{"formula": "sulfur dioxide (SO2)", "sg": "P21", "xc": "LDA", "remark": "doubtful: it includes the strain energy of another functional's geometry", "formation energy per atom [eV/atom]": -1.23}
{"formula": "zirconium triselenide (ZrSe3)", "sg": "P21/m", "case": "+0.8% uniaxial deformation along [001]", "xc": "GFN1-xTB (tight binding)", "remark": "doubtful: it relaxed to a cell whose proportions differ from the given one's by over 8%", "energy difference ΔE with respect to the unstrained lattice [meV per atom]": 0.207, "stress along the uniaxial loading direction (positive for tension) [GPa]": 0.354}
{"formula": "K3OsS4", "sg": "I4/mmm", "xc": "TASK", "density of states N(E) averaged over approximately EF ± 0.2 eV [states/eV per atom]": 0.538, "spin polarisation in the vicinity of the Fermi level [%]": 83.15, "largest local magnetic moment (spin contribution) [μB]": 0.960}
{"formula": "NbZrAl4", "sg": "F-43m", "xc": "PET-OMAD-S (machine-learned potential)", "minimum optical phonon frequency ω_min at the Γ point (imaginary modes negative) [cm⁻¹]": 131.4}